crystal, space group, system, method, result
GaB₄P₅, Cm, -1.2% biaxial strain parallel to (001), HSE06@PBE, computed Eg^dir 1.296 eV
GaS, -, "2D form, biaxial in-plane strain ε = -1.2%", RPBE, CBM depth below vacuum 3.88 eV